{"formula": "Ir3Sn4", "sg": "C2/m, #12", "case": "-1.2% [100] uniaxial strain", "xc": "GGA-PBEsol", "cell volume per atom [Å^3/atom]": 19.7}
{"formula": "ScHfSb", "sg": "P4/nmm, #129", "xc": "WC", "ΔEf [eV per atom]": -0.70}